compound  symmetry  theory  imaginary part of the interband dielectric function at 3 eV  imaginary part of the interband dielectric function at 5 eV
ScCuGe2  Cmcm, orthorhombic  r²SCAN  16  9.1